Calculated properties

## ZnNi2Sb [Fm-3m]
BEEF-vdW results
bulk elastic modulus: 120 GPa

## ZnAuPt2 [Pmm2]
SevenNet-0 (machine-learned potential) results
bulk elastic modulus: 170 GPa

## InRe [P6/mmm]
SevenNet-0 (machine-learned potential) results
bulk elastic modulus: 135 GPa

## Sn [Cmcm]
DFT-PBEsol results
bulk elastic modulus: 36 GPa
experiment: Sn (I41/amd): bulk modulus 54.2 GPa